Simulation summary

Crystal; System; Functional; Remark; Ru 3d5/2 BE (vs. EF, one-point calibration to experiment) [eV]; ΔEB(Ru 3d5/2) relative to the substrate line [eV]
bare (0001)-oriented ruthenium surface; "surface Ru atom (bonded to 9 Ru, and to 2 C of the adsorbate; 0.1 Å above the adsorbate-free surface's top heavy atom) beside intact adsorbed Mo(C6H6)2, coverage 0.99 × 10¹⁴ cm⁻²"; RPBE ΔSCF on r2SCAN+rVV10 geometries; "its lab check passed, but had no case like this; partly dissociated, with a bond stretched by over 18%; at best metastable, as a reacted form is lower"; 279.73; -0.27